Within r2SCAN, orthorhombic hafnium tungsten nickel germanide (Hf2WNi4Ge4) in Immm is found to have a volume of 14.2 Å³/atom.
Within PET-OMat-S (machine-learned potential), YbLa2O4I in P4/mmm (+2% biaxial strain in the (001) plane) is found to have a volume of 20.3 Å³/atom.
Within MS0, orthorhombic Nb6Pd3Au intermetallic in Amm2 is found to have a volume of 16.7 Å³/atom.
Within MACE-MPA-0 (machine-learned potential), hexagonal Y3Ni2Cu3 intermetallic in P-62m is found to have a volume of 18.7 Å³/atom.